Calculated properties

When the adsorbed product of the step O-HfCl3* + H2O → O-HfCl2(OH)* + HCl (earlier: HfCl4 binds at O-H and loses Cl as HCl) on amorphous InGaZnO4 with 6.9 OH groups/nm² (at a coverage of 0.86/nm²) is calculated with r2SCAN on r2SCAN+rVV10 geometries (remark: one small patch, and a learned potential made the glass; the surface is metastable, as it has a lower form; the product may have lower forms), the adsorbate-induced vacuum level shift relative to the adsorbate-free surface is 1.16 eV.